DFT results

## Y₅Ge₃ in P6₃/mcm, hexagonal
PBEsol, harmonic results
softest optical mode frequency at q = 0 in GGA-PBEsol (negative if unstable): 23 1/cm
PBEsol maximum zone-center phonon frequency without the nonanalytic term: 214 1/cm
lowest cell-doubling zone-boundary phonon frequency from PBEsol (imaginary frequencies given as negative): 32 1/cm
most negative phonon frequency (PBEsol, 0 if no imaginary modes): 0 1/cm
upper edge of the PBEsol phonon spectrum: 216 1/cm
⟨ωph⟩ from PBEsol: 135 1/cm

## PbICl in Pnma
r²SCAN+rVV10 results
lowest optical phonon frequency at Γ: 14 1/cm
highest optical phonon frequency for q → 0 including the nonanalytic term: 205 1/cm

## Ba₂ZnMoO₆ in Fm3̄m, cubic
hybrid DFT (HSE06) results
calculated electronic band gap: 3.6 eV

## K4SrHg4C24 in P6/mmm
DFT (PBEsol) results
formation enthalpy: -0.1 eV atom⁻¹

## MgVO(PO₄)F₂ in Aea2, orthorhombic
DFT (r2SCAN) results
electronic contribution to the dielectric constant: 3.24
lowest optical phonon frequency at Γ: 78 1/cm
highest optical phonon frequency for q → 0 including the nonanalytic term: 1173 1/cm
lowest IR-active phonon frequency: 136 1/cm
static birefringence: 0.71

## SnOsS in Pmn2₁, orthorhombic
DFT (PBEsol) results
calculated density: 10.58 g/cm3

## K₃Cu₃N₂ in R3̄m, rhombohedral
DD-r²SCANH with spin-orbit coupling results
calculated electronic band gap: 2.6 eV

## Tl₂ZnSe₂ in P4̄m2, tetragonal
r²SCAN+rVV10, averaged at 300 K results
⟨mh*⟩: 0.36 m0

## Nb₉S in Amm2, orthorhombic
DFT (r2SCAN) results
rms electron velocity at the Fermi level: 3.78 10⁵ m/s
plasma energy ratio max(ħω_p)/min(ħω_p): 3.12

## La₂C₂I in C2/c, monoclinic
DFT (r2SCAN) results
rms electron velocity at the Fermi level: 4.11 10⁵ m/s
ratio of the second-smallest to the smallest plasma frequency: 3.7

## Tl₃AsTe₃ in R3m, rhombohedral
r²SCAN+rVV10 results
mean atomic volume: 34 Å³/atom

## Ca₂Pd₂Zn in Immm, orthorhombic
DFT (PBEsol) results
formation enthalpy: -0.7 eV atom⁻¹

## HgCl2 in R-3m
r²SCAN+rVV10 results
maximum eigenvalue of the hole effective-mass tensor: 2.199 m0
vertical energy spacing from the valence band edge to the next band below: 0.02 eV
average in-plane mh*: 2.20 m0

## NaLiIn₅ in P4/mmm, tetragonal
DFT (r2SCAN) results
net magnetic moment μ: 0.0 μB/atom

## ZrTeI in P1̄, triclinic
r²SCAN+rVV10 results
calculated density: 5.80 g/cm3
cohesive energy Ec: 4.36 eV atom⁻¹
total density of states (TDOS) at EF: 0.23 per eV per atom

## Bi₂Cu₂HgS₅ in R3m, rhombohedral
r²SCAN with spin-orbit coupling results
r2SCAN VBM valley splitting: 0.000 meV